PBEsol gives a neutral Au interstitial in Mg5AuZn2 [Fmmm] (32-atom cell, from the pure elements) a formation energy of 0.03 eV.

r2SCAN predicts that a neutral Pt vacancy (next to 4 Co, 4 Ni and 4 Pt) in CoPt2Ni2 [I4mm] (25-atom cell, from the pure elements) has a formation energy of 1.76 eV.

PBEsol predicts that a neutral vacant Ti site (VTi) (next to 7 Co, 1 Ta and 6 Ti) in Ti<sub>6</sub>TaCo<sub>5</sub> [Immm] (24-atom cell, from the pure elements) has a formation energy of 2.87 eV.

r2SCAN predicts that a neutral vacant Te site (VTe) (site 3 of 3) in ordered SnSe<sub>0.25</sub>Te<sub>0.75</sub> [P2/c] (32-atom cell, from the pure elements) (remark: doubtful) has a formation energy of 1.40 eV.

mBEEF gives a neutral vacant As site (VAs) in Ga<sub>4</sub>NPAs<sub>2</sub> [Amm2] (32-atom cell, from the pure elements) (remark: doubtful: it includes the strain energy of another functional's geometry) a formation energy of 2.20 eV.

r2SCAN+rVV10 predicts that a neutral Ca-on-Zn antisite (CaZn) in BaCa<sub>2</sub>ZnSe<sub>4</sub> [Cmcm] (32-atom cell, from the pure elements) has a formation energy of -1.41 eV.

PET-MAD-S 1.6 (machine-learned potential) predicts that a neutral Ge-on-Si antisite (site 3 of 5) in Sn2Si5C6Ge [P1] (28-atom cell, from the pure elements) has a formation energy of 0.81 eV.

r2SCAN+rVV10 gives a neutral Pd interstitial in BaPd4B [Pnma] (24-atom cell, from the pure elements) a formation energy of 2.46 eV.

MACE-MPA-0 (machine-learned potential) gives a neutral vacant Ni site (VNi) in ScIrNiIn [F-43m] (32-atom cell, from the pure elements) a formation energy of 0.31 eV.

PBEsol gives a neutral Ta-on-W antisite (TaW) (site 1 of 4) in Ta<sub>2</sub>W<sub>4</sub>Mo [Cm] (28-atom cell, from the pure elements) a formation energy of -0.09 eV.

LDA predicts that a neutral vacant S site (VS) (site 4 of 10) in Ta<sub>3</sub>NbMoS<sub>10</sub> [R3m] (45-atom cell, from the pure elements) (remark: doubtful: it includes the strain energy of another functional's geometry) has a formation energy of 3.15 eV.

r2SCAN gives a neutral vacant La site (VLa) in LaCuO<sub>3</sub> [P2<sub>1</sub>/c] (40-atom cell, from the pure elements) a formation energy of 12.88 eV.

HSE06 predicts that a neutral vacant Se site (VSe) (5-fold site) in Ca<sub>6</sub>YSe<sub>8</sub> [Fm-3m] (30-atom cell, from the pure elements) (remark: doubtful: it includes the strain energy of another functional's geometry) has a formation energy of -0.01 eV.

r2SCAN gives a neutral Ni-on-Si antisite (NiSi) (site 2 of 2) in HfTi<sub>3</sub>Ni<sub>4</sub>Si<sub>4</sub> [P-43m] (24-atom cell, from the pure elements) a formation energy of 3.41 eV.

r2SCAN+D3(BJ) predicts that a neutral vacant S site (VS) (site 3 of 5) in TiSn<sub>3</sub>S<sub>5</sub>Se<sub>3</sub> [P1] (24-atom cell, from the pure elements) has a formation energy of 1.96 eV.

r2SCAN+SOC gives a neutral vacant As site (VAs) (site 3 of 4) in InGa<sub>2</sub>As<sub>3</sub> [P1] (36-atom cell, from the pure elements) (remark: doubtful: it includes the strain energy of another functional's geometry) a formation energy of 3.19 eV.